Simulation summary

Crystal & Space group & experiment & Method & Remark & Formation energy from the elements [eV atom⁻¹] \\
\hline
HgRbTeTl & F-43m, no. 216 & - & DFT-HSE06 & - & -0.51 \\
Al$_{2}$GaN$_{4}$Y & Pm, no. 6 & - & DFT-r2SCAN & - & -1.24 \\
LuNiF6 & R-3 & - & DFT-PBEsol & - & -2.74 \\
Pd3PtAg2Ga2 & I4mm & - & r2SCAN+SOC & - & -0.44 \\
Hf2S3Te & P3m1 & - & r2SCAN+D3(BJ) & - & -1.64 \\
AlC$_{2}$Zr & P4/mmm, no. 123 & - & DFT (LDA) & - & 0.00 \\
Al4PAs2Sb & I-42m & - & DFT-PBEsol & - & -0.37 \\
Br$_{4}$Cs$_{2}$I$_{2}$MgSr & I4/mmm, no. 139 & - & DFT-PBEsol & - & -1.84 \\
LaSiZn & Imma, no. 74 & - & DFT-HSE06 & doubtful: it includes the strain energy of another functional's geometry & -0.63 \\
SrAu2Cd & R-3m & - & DFT-r2SCAN & - & -0.61 \\
AlCuTa & P4/nmm, no. 129 & - & PET-OMat-S (machine-learned potential) & - & -0.07 \\
AuPdPtTa & I-4m2, no. 119 & - & DFT-PBEsol & - & -0.42 \\
Pt$_{3}$Si & I4/mcm, no. 140 & Pt3Si (phase not stated): formation enthalpy = -211 kJ/mol (298 K) & r2SCAN+SOC & - & -0.46 \\
AsCd$_{2}$I & I-42d, no. 122 & - & rev-vdW-DF2 & doubtful: it includes the strain energy of another functional's geometry & -0.35 \\
beta-CdP$_{2}$ & - & - & DFT-r2SCAN & - & -0.20 \\
GaGe$_{3}$Hf$_{2}$ & R-3m, no. 166 & - & DFT-HSE06 & doubtful: it includes the strain energy of another functional's geometry & 0.03 \\